Computed values

Q: What does r²SCAN+rVV10 give for the reaction PH3(g) → PH2* + H* (dissociative adsorption) at two neighbouring atoms of a step's edge (bare Si and bare Si) on otherwise H-covered Si(001)-2×1 with unrebonded SB steps (4.73 nm² cell)?
A: The length of the new P-Si bond in the product is 2.28 Å and the length of the new H-Si bond in the product is 1.50 Å.